Q: What does r²SCAN+U give for the (021) surface of BaFe2(P2O7)F2 in Pmmn (ending in O (out of OF) over 2 O, F (out of OF) and P)?
A: The moment within spheres of topmost atoms (Fe) is 3.42 μB.

Task: estimate the r²SCAN+U result for a (001) slab of silver iron molybdenum oxide (AgFe₂Mo₃O₁₂) in P-1, triclinic (terminated by 2 O, with O and FeO beneath).
Answer: moment within spheres of topmost atoms (Fe) 3.89 μB

Task: estimate the r²SCAN+U result for a (110) slab of gallium molybdenum oxide (GaMoO₄) in I4₁md, tetragonal (terminated by a half-occupied layer of O, with a half-occupied layer of O, GaMo, 2 O, 2 O and GaMo beneath).
Answer: moment within spheres of topmost atoms (Mo) 0.46 μB

Task: estimate the r²SCAN result for the (121) surface of Nb5Mn4P4 in I4/m (ending in Mn over P and Mn).
Answer: moment within spheres of topmost atoms (Mn) 3.51 μB

Task: estimate the r²SCAN+U result for the (110) surface of Co4B6O13 in I-43m (ending in half a plane of B over 2 O).
Answer: moment within spheres of topmost atoms (Co) 2.51 μB

Q: What does r²SCAN give for a (001) slab of AgRu₂P₄O₁₄ in P-1, triclinic (terminated by a half-occupied layer of AgRu, with O beneath)?
A: The moment within spheres of topmost atoms (Ru) is 1.52 μB.

Task: estimate the r²SCAN+U+rVV10 result for the (10-11) surface of CdCl2-type NiI2 in R-3m (ending in I over Ni).
Answer: moment within spheres of topmost atoms (Ni) 1.54 μB

Q: What does r²SCAN give for a (100) slab of intermetallic Co₂GaAl in Fm-3m, cubic (terminated by a half-occupied layer of GaAl, with 2 Co beneath)?
A: The moment within spheres of topmost atoms (Co) is 1.15 μB.

Q: What does r²SCAN+U give for a (110) slab of BaNiS₂O₈ in C2/m, monoclinic (O-terminated, with S, O and 2 O beneath)?
A: The moment within spheres of topmost atoms (Ni) is 1.69 μB.

Q: What does r²SCAN give for a (100) slab of tin vanadium sulfide (SnV₄S₈) in F-43m, cubic (terminated by 2 S, with 2 S and 2 V beneath)?
A: The moment within spheres of topmost atoms (V) is 1.38 μB.

Task: estimate the r²SCAN result for a (100) slab of aluminum chromium tantalum oxide (AlCrTaO₆) in P4₂nm, tetragonal (terminated by 3 O, with AlCrTa beneath).
Answer: moment within spheres of topmost atoms (Cr) 0.82 μB

Task: estimate the r²SCAN+U result for a (10-1) slab of double perovskite YNMO (O-terminated, with O and O beneath).
Answer: moment within spheres of topmost atoms (Mn) 2.61 μB and moment within spheres of topmost atoms (Ni) 1.62 μB

Task: estimate the r²SCAN result for a (10-11) slab of intermetallic Zr₃Ti₂Ga₃ in P6₃/mcm, hexagonal (terminated by a half-occupied layer of Zr, with TiGa, ZrGa, TiGa and 2 Zr beneath).
Answer: moment within spheres of topmost atoms (Ti) 1.17 μB

Q: What does r²SCAN give for the (010) surface of BaCuO2 in Cmcm (ending in O over Ba)?
A: The moment within spheres of topmost atoms (Cu) is 0.45 μB.

Q: What does r²SCAN give for a (100) slab of intermetallic Y₆Co₂Ga in Immm, orthorhombic (Y-terminated, with Y and Y₂Co₂Ga beneath)?
A: The moment within spheres of topmost atoms (Co) is 0.97 μB.

Task: estimate the r²SCAN+U result for a (010) slab of copper molybdenum fluoride (CuMoF₆) in P-1, triclinic (F-terminated, with F and F beneath).
Answer: moment within spheres of topmost atoms (Cu) 0.73 μB and moment within spheres of topmost atoms (Mo) 0.98 μB